DFT results

CsRbO in F-43m, #216 was studied in MACE-MPA-0 (machine-learned potential), where its mixing energy relative to Rb<sub>2</sub>O and Cs<sub>2</sub>O in the Fm-3m structure equals 21.82 meV per atom.